Calculated properties

Q: What does HSE06 hybrid DFT give for Ag4 O5 Ru1 [P4/mbm]?
A: The heat of formation is -0.27 eV atom⁻¹.

Q: What does r2SCAN meta-GGA give for Mo4 Si1 [R-3c]?
A: The heat of formation is -0.21 eV atom⁻¹.

Q: What does HSEsol give for Na4Li7Cu3SnTe9 [C2221]?
A: The heat of formation is -0.80 eV atom⁻¹.

Task: estimate the HSE06 hybrid DFT result for Ge1 S2 [C2].
Answer: heat of formation -0.38 eV atom⁻¹
In the lab, Ge1 S2 (phase not stated) shows a formation enthalpy of -125.4 kJ/mol (298 K).

Task: estimate the r2SCAN+rVV10 result for Au4 Cl1 P1 [P-1].
Answer: heat of formation -0.15 eV atom⁻¹

Q: What does DFT (PBEsol) give for VMo [Pm-3m]?
A: The heat of formation is -0.12 eV atom⁻¹.

Q: What does r2SCAN+U give for HfTi3O5 [Cm]?
A: The heat of formation is -2.95 eV atom⁻¹.

Task: estimate the r2SCAN meta-GGA result for Ga3 O7 V1 [C2].
Answer: heat of formation -2.16 eV atom⁻¹

Q: What does r2SCAN meta-GGA give for BaZnO [Cmcm]?
A: The heat of formation is -1.68 eV atom⁻¹.

Task: estimate the r2SCAN+rVV10 result for Ge1 O4 Sn2 [P21].
Answer: heat of formation -1.59 eV atom⁻¹

Task: estimate the r2SCAN+rVV10 result for Na2HgZnAs2 [P21/m].
Answer: heat of formation -0.42 eV atom⁻¹

Q: What does r2SCAN meta-GGA give for Ir1 Mn1 Ni1 Sc1 Y1 [Pmn21]?
A: The heat of formation is -0.59 eV atom⁻¹.

Task: estimate the r2SCAN+rVV10 result for Ir1 S3 Sc1 [P21/m].
Answer: heat of formation -1.28 eV atom⁻¹

Task: estimate the r2SCAN+rVV10 result for Bi4 Pd3 Rh2 [Cmcm].
Answer: heat of formation -0.23 eV atom⁻¹

Task: estimate the r2SCAN meta-GGA result for Co1 In1 Zn2 [P21/c].
Answer: heat of formation 0.00 eV atom⁻¹

Q: What does r2SCAN+rVV10 give for Cd1 Co2 Nb1 P3 [P3m1]?
A: The heat of formation is -0.56 eV atom⁻¹.

Task: estimate the r2SCAN meta-GGA result for Ir1 Si1 Ta2 [P42/n].
Answer: heat of formation -0.67 eV atom⁻¹

Task: estimate the r2SCAN meta-GGA result for Mn1 O6 Tc2 [P-31m].
Answer: heat of formation -1.76 eV atom⁻¹

Q: What does r2SCAN meta-GGA give for Ge2 Nb1 O6 [P21/c]?
A: The heat of formation is -2.06 eV atom⁻¹.

Task: estimate the r2SCAN meta-GGA result for As2 Ni1 Y2 [P63/mmc].
Answer: heat of formation -1.42 eV atom⁻¹

Task: estimate the r2SCAN+rVV10 result for Al2 As4 Cd1 Sn1 [Pmn21].
Answer: heat of formation -0.38 eV atom⁻¹

Task: estimate the r2SCAN meta-GGA result for Cu1 Hf1 Mo1 S4 [Imma].
Answer: heat of formation -1.12 eV atom⁻¹

Task: estimate the r2SCAN meta-GGA result for Bi2 O3 [R3].
Answer: heat of formation -1.11 eV atom⁻¹
As measured, Bi2 O3 (P21/c) has a formation enthalpy of -570.7 kJ/mol (298 K).

Q: What does r2SCAN+U give for BiMg2Fe3O9 [P6322]?
A: The heat of formation is -1.89 eV atom⁻¹.